r2SCAN run on Cr2VW3 [P4/mmm] finished: plasma energy ħω_p = 5.85 eV, √⟨v_F²⟩ = 5.84 ×10⁵ m/s, ρλ = 9.35 ×10⁻¹⁶ Ω m², minimum plasma energy ħω_p = 5.67 eV, ωp,max = 5.94 eV, resistivity scaling figure of merit ρλ for the best axis = 9.32 ×10⁻¹⁶ Ω m²